Simulation summary

mBEEF predicts that Ti2In2N (R-3m, #166) has a theoretical band gap Eg of 0.00 eV.

HSE06 gives Pb5SnS6 (P4/mmm, #123) a theoretical band gap Eg of 0.40 eV.

r²SCAN+D3(BJ) gives Zn2SiGeP4 (Pm, #6) (1/1 superlattice) a theoretical band gap Eg of 0.00 eV.

HSEsol predicts that Ag2Au (P-3m1, #164) has a theoretical band gap Eg of 0.00 eV.

SOGGA gives Cs2LaScCd2S6 (C2/m, #12) (1/1 superlattice) a theoretical band gap Eg of 2.23 eV.

HSE06 predicts that V6PdPt (Pm-3, #200) (1/1 superlattice) has a theoretical band gap Eg of 0.00 eV.

MS2 predicts that RhAl4 (I4/m, #87) has a theoretical band gap Eg of 0.00 eV.

PBEsol predicts that SnPbTe2 (P-6m2) (2 + 2 superlattice) has a theoretical band gap Eg of 0.00 eV.